First-principles data

| crystal | space group | case | theory | theoretical minimum direct band gap [eV] | experimental value |
|---|---|---|---|---|---|
| AlAs (aluminium arsenide) | - | +0.5% biaxial strain in the (111) plane | HSE06 | 2.779 | unstrained AlAs (F-43m): smallest direct gap 3.02 eV (298 K, at zone centre) |
| GaB3As3Sb | P3m1 | - | HSE06 | 0.962 | - |
| TiGeO4 | P21212 | on the lattice of SnGeO4 | HSE06 | 3.672 | - |
| BaSrBi2S5 | Cm | +3.6% shear strain between [100] and [010] | HSE06 | 2.068 | - |